We ran r2SCAN meta-GGA on a film, in (10-11) orientation, of Au4InGa2 (roughly 11 angstroms thick, using the ordered phase's crystallographic axes, outermost gallium atoms replaced by silicon) and found that its work function is 4.59 eV.

We ran r2SCAN meta-GGA on TiNb8 (space group I4/mmm, tetragonal) and found that its lattice constant a is 9.890 Å and its lattice constant c is 3.297 Å.

We ran r2SCAN meta-GGA on CuAgZnSiSe2Te2 (space group C2) and found that its energy of formation is -0.31 eV/atom.

We ran DD-r2SCANH on Cd2Mn3O8 (space group C2/m, monoclinic) (remark: not the ground state) and found that its theoretical widest gap near the Fermi level is 3.062 eV, its theoretical gap between filled and empty levels is 3.062 eV and its largest spin moment on one atom is 2.988 μB.

When ordered Zr0.2Ti0.8 (space group I4/m, tetragonal) is calculated with optB88-vdW (remark: doubtful: it includes the strain energy of another functional's geometry), the energy of formation is 0.07 eV/atom.

When In2AlAs2Sb (space group I-4m2, tetragonal) is calculated with r2SCAN meta-GGA, the hole mass (harmonic mean over directions) is 0.094 m_e.

When P incorporated on the O sublattice (site 2 of 2) in ScInO3 (space group R3, rhombohedral) (1 of 24 replaced) is calculated with HSE12s, the theoretical gap between filled and empty levels is 1.596 eV, the net spin moment of the cell is 1 μB and the largest spin moment on one atom is 0.455 μB.

When a two-dimensional structure of HfTiSSe3 (space group Pm, monoclinic) (2-layer slab) is calculated with r2SCAN meta-GGA, the ionization energy is 5.66 eV.